Computed values

[HSE] Cs4RbAuO2Te [P4/mmm], on the lattice of Cs4RbAuO2Se: computed VBM–CBM gap = 2.27 eV